DFT results

compound  space group  theory  bulk modulus [GPa]
Ir12SnGe3  P-42m, #111  PET-OMat-S (machine-learned potential)  266
CsRbPdH4  I-4m2, #119  AM05  12
Fe4NiPt3  I4/mmm  MACE-MPA-0 (machine-learned potential)  202
CaCu2In  Pmma, #51  DFT (PBEsol)  67
Sr2YScAg2S2Se4  C2/m, #12  DFT (PBEsol)  57
CaYNi2As2  P-3m1  PET-OMat-S (machine-learned potential)  86
Ba4CaF10  I4/m  PET-MAD-S 1.6 (machine-learned potential)  64
Zn2HgSe3  P1  PET-OMat-S+D3(BJ) (machine-learned potential)  58
YZr3C2S2  P3m1  DFT (PBEsol)  161
InGa4AlAs2N4  P1, #1  PET-MAD-S 1.6 (machine-learned potential)  131
In3Au2Sb2P3  Cm, #8  MACE-MPA-0 (machine-learned potential)  63
In2Al3P4Sb  Cm, #8  DFT (PBEsol)  71
Ba4TeSeH4  Cmmm, #65  PET-MAD-S 1.6+D3(BJ) (machine-learned potential)  34
ZrCoZn4  Pmma, #51  PET-OMat-S (machine-learned potential)  107
Ag2MnSnBr6  R-3, #148  PET-OMat-S (machine-learned potential)  27
Tl5In3Te4  P3m1, #156  PET-OMAD-S (machine-learned potential)  25
Cd2SnPbP4  I-4, #82  r2SCAN meta-GGA  61
BaSrSbCl  R3m, #160  r2SCAN meta-GGA  23
ScCuSeS  Cm, #8  MACE-MPA-0 (machine-learned potential)  73
BaIrSbO6  P312, #149  MACE-MPA-0 (machine-learned potential)  82
K2MgZrSe2S2  P2/m, #10  DFT (PBEsol)  45
Y5ScRh3Pd3  Imm2, #44  PET-MAD-S 1.6 (machine-learned potential)  94
YZn2Al2  I4/mmm  PET-MAD-S 1.6 (machine-learned potential)  84
Li4CaSb2  R-3m, #166  DFT (PBEsol)  34